Simulation summary

Calculations on Mg3Hg2STe4 [R3m] (+1% uniaxial strain along [1-100]) with SOGGA11-X yield a computed E_g^dir of 2.892 eV.

Calculations on SnCd3SeTe3 [Amm2] with HSE yield a computed E_g^dir of 1.448 eV.

With evGW0@r²SCAN, we obtain for InGaAl2N4 [P3m1] a computed E_g^dir of 2.518 eV.

Calculations on C3H9ClSi [P21/m] (at 0.5 GPa) with HSE06+D3 yield a computed E_g^dir of 7.375 eV.

With LDA, we obtain for thortveitite-type scandium pyrogermanate (at 9 GPa) a computed E_g^dir of 4.724 eV.

With HSE, we obtain for LiLu2NbO6 [P21/c] a computed E_g^dir of 5.311 eV.

Calculations on lithium uranate [I4/mmm] with HSE yield a computed E_g^dir of 4.356 eV and an orientationally averaged effective hole mass (harmonic average) of 3.334 m_0.

Calculations on TlPbI2Br [Pmmm] with HSE06@PBE yield a computed E_g^dir of 1.950 eV.

With HSE, we obtain for CBTS [I222] (at 1 GPa) a computed E_g^dir of 2.054 eV. When BaCu2SnS4 (P31) at ambient pressure is measured, the band gap is 2.05 eV.

With r²SCAN, we obtain for CdZrN2 [I41/amd] (+1.5% uniaxial strain along [001], other dimensions held) a computed E_g^dir of 1.846 eV.

With HSE, we obtain for magnesium orthotitanate [Imma] (at 12 GPa) a computed E_g^dir of 5.242 eV.

Calculations on PdSe5SF2 [P1] with r²SCAN+rVV10 yield a computed E_g^dir of 1.118 eV.

With r²SCAN+SOC, we obtain for Pb5ZnSTe5 [P3m1] a computed E_g^dir of 0.773 eV.

With r²SCAN, we obtain for Cd3Mg5Te8 [R3m] a computed E_g^dir of 1.823 eV.

Calculations on SrGaTaO5 [C2/c] with B1WC yield a computed E_g^dir of 5.051 eV.

With HSEsol, we obtain for TlHBr2 [I4/mcm] a computed E_g^dir of 3.312 eV and an orientationally averaged effective hole mass (harmonic average) of 0.592 m_0.